Computed values

Q: What does rev-vdW-DF2//r2SCAN+rVV10 give for the reaction [C7H17NO2Si]H* + Hf(NMe2)4 → [C7H17NO2Si]Hf(NMe2)3* + HNMe2 (Hf(NMe2)4 = tetrakis(dimethylamido)hafnium) at a full inhibitor layer of (3-aminopropyl)triethoxysilane (bound by APTES + H* → SiC7H18NO2* + C2H6O; 1.4 per nm²), less one molecule per cell, on amorphous SiO2 with 4.1 OH per 100 Å² of surface (1.45 nm² cell) (remark: not checked against measurements; one patch of a glass that a learned potential made; the slab has a lower form)?
A: The transition-state energy relative to the separated reactants is -0.11 eV.

Q: What does r2SCAN+rVV10 give for the reaction Ru(EtCp)2 → Ru(EtCp)* + EtCp* (Ru(EtCp)2 = bis(ethylcyclopentadienyl)ruthenium) at a full inhibitor layer of 1,3-dimethylimidazol-2-ylidene (bound by IMe → C5H7N2* + ½ H2; 3.4 per nm²) on bare Cu(111) (1.48 nm² cell) (remark: not checked against measurements; a surface atom is drawn up, over an unknown barrier; from a constrained structure, not a true saddle)?
A: The transition-state energy relative to the separated reactants is 3.60 eV, the E_a from the adsorbed state is 4.33 eV and the change in transition-state energy on inhibition, inhibited minus uninhibited, most favourable site on each surface is 3.73 eV.

Task: estimate the rev-vdW-DF2//r2SCAN+rVV10 result for the reaction MoOCl4 → MoOCl3* + Cl* at a full inhibitor layer of butanethiol (bound by BuSH → C4H9* + S* + ½ H2; 2.7 per nm²) on bare W(110) (1.48 nm² cell) (remark: not checked against measurements; an unconfirmed saddle; the inhibitors move aside, over an unknown barrier).
Answer: transition-state energy relative to the separated reactants -1.62 eV and E_a from the adsorbed state 0.38 eV

Q: What does r2SCAN+rVV10 give for the reaction [C6H5N]H* + Ru(EtCp)(NC4H4) → [C6H5N]Ru(NC4H4)* + EtCpH (Ru(EtCp)(NC4H4) = (ethylcyclopentadienyl)(pyrrolyl)ruthenium) at a full inhibitor layer of aniline (bound by aniline → C6H6N* + ½ H2; 1.9 per nm²) on clean Ru(0001) surface (1.57 nm² cell) (remark: not checked against measurements; a higher saddle may lie on the way; other bonds change too)?
A: The transition-state energy relative to the separated reactants is 0.16 eV and the E_a from the adsorbed state is 1.94 eV.

Q: What does rev-vdW-DF2//r2SCAN+rVV10 give for the reaction Ru(C6H6)(chd) → Ru(C6H6)* + chd (Ru(C6H6)(chd) = (benzene)(1,3-cyclohexadiene)ruthenium) at a full inhibitor layer of acetic acid (bound by AcOH + NH2* → C2H3O2* + NH3; 4.3 per nm²) on amorphous Si3N4 film surface with NH2 and NH site densities of 4.3 and 4.3 nm⁻², respectively (1.16 nm² cell) (remark: not checked against measurements; from a constrained structure, not a true saddle; its edge-sharing tetrahedra may be unusually reactive; one patch of a glass that a learned potential made; the constraint may raise the top; the slab has a lower form; the true top may be higher)?
A: The transition-state energy relative to the separated reactants is 3.22 eV, the E_a from the adsorbed state is 3.93 eV and the change in transition-state energy on inhibition, inhibited minus uninhibited, most favourable site on each surface is 1.41 eV.

Q: What does rev-vdW-DF2//r2SCAN+rVV10 give for the reaction TiCl4 → TiCl3* + Cl* at a full inhibitor layer of acetylacetone (enol) (bound by Hacac → C5H7O2* + ½ H2; 3.4 per nm²) on clean TiN (100) facet (1.78 nm² cell) (remark: not checked against measurements)?
A: The transition-state energy relative to the separated reactants is 0.82 eV, the change in transition-state energy on inhibition, inhibited minus uninhibited, most favourable site on each surface is 3.43 eV and the ΔE_rxn (separated reactants → adsorbed products) is 0.11 eV.

Task: estimate the ωB97M-V//r2SCAN+rVV10 result for the reaction O-H* + HfI4 → O-HfI3* + HI at a full inhibitor layer of butylphosphonic acid (bound by BuPO3H2 + OH* → PC4H10O3* + H2O; 3.3 per nm²) on amorphous HfO2 with 6.7 OH per 100 Å² of surface (1.19 nm² cell) (remark: not checked against measurements; from a constrained structure, not a true saddle; one patch of a glass that a learned potential made; the true top may be higher).
Answer: transition-state energy relative to the separated reactants 0.34 eV, E_a from the adsorbed state 1.08 eV and change in transition-state energy on inhibition, inhibited minus uninhibited, most favourable site on each surface 2.60 eV

Task: estimate the rev-vdW-DF2//r2SCAN+rVV10 result for the reaction O-[C2H6ClSi]* + MoCl5 → O-MoCl4* + [C2H6ClSi]Cl at a full inhibitor layer of dichlorodimethylsilane (bound by SiMe2Cl2 + H* → SiC2H6Cl* + HCl; 3.6 per nm²) on amorphous Al2O3 with 7.2 OH per 100 Å² of surface (1.11 nm² cell) (remark: not checked against measurements; from a constrained structure, not a true saddle; one patch of a glass that a learned potential made; the slab has a lower form).
Answer: transition-state energy relative to the separated reactants 2.93 eV and E_a from the adsorbed state 3.40 eV

Task: estimate the r2SCAN+rVV10 result for the reaction HfCl4 → HfCl3* + Cl* at a full inhibitor layer of aniline (bound by aniline + OH* → C6H6N* + H2O; 4.2 per nm²), less one molecule per cell, on model native oxide of Cu: Cu2O(100), bridging OH coverage 5.6 per nm² (1.43 nm² cell) (remark: not checked against measurements; a lower path may exist; the top may be a constrained point on the way into the layer).
Answer: transition-state energy relative to the separated reactants -0.65 eV and change in transition-state energy on inhibition, inhibited minus uninhibited, most favourable site on each surface 0.59 eV